DFT results

r2SCAN meta-GGA predicts that TaMnPd6 [P4/mmm] (at p = 15 GPa) has a density of electronic states g(E) within roughly 0.2 eV on either side of the Fermi level of 0.279 states/eV per atom, a spin polarization ratio near the Fermi energy of 19.86 %, a highest spin moment of any atom of 4.262 Bohr magnetons and an orbital moment of the most magnetic element of 0.011 Bohr magnetons.
DFT (PBEsol) gives FeMg5Cd [Ama2] (remark: not the ground state) a density of electronic states g(E) within roughly 0.4 eV on either side of the Fermi level of 0.714 states/eV per atom, a spin polarization ratio near the Fermi energy of -46.06 % and a highest spin moment of any atom of 2.062 Bohr magnetons.
SOGGA gives TiPdAu [I4mm] ([110] axis strained uniaxially by -2%) a density of electronic states g(E) within roughly 0.2 eV on either side of the Fermi level of 0.499 states/eV per atom, a Fermi-surface average of vF of 3.733 10⁵ m/s, an E_strained − E_unstrained of 5.743 meV/atom and a uniaxial stress σ (positive in tension) of -5.754 GPa.
DFT (PBEsol) predicts that CsRbMg2Bi2 [P4mm] has a conduction-band effective mass of 0.07 mₑ.
r2SCAN meta-GGA predicts that scandium tantalate [P2_1] (applied [100]–[010] shear of +4.5%) has a mean nearest-neighbor separation of 2.012 Å, a smallest first-neighbour distance of oxygen of 1.924 Å and a longest O bond length in the first coordination shell of 2.344 Å.
HSE06 hybrid DFT gives NiAs-type titanium monotelluride (at p = 3 GPa) a calculated band gap of 0.0 eV.
TM predicts that InSnSb [P6_3mc] has a density of electronic states g(E) within roughly 0.2 eV on either side of the Fermi level of 0.387 states/eV per atom.
r2SCAN meta-GGA predicts that CsTlRuBr6 [F-43m] has a mass per unit volume of 5.254 g cm⁻³, a mean nearest-neighbor separation of 2.766 Å, a lattice parameter a of 10.51 Å and a mean first-shell distance at the Br site of 2.494 Å.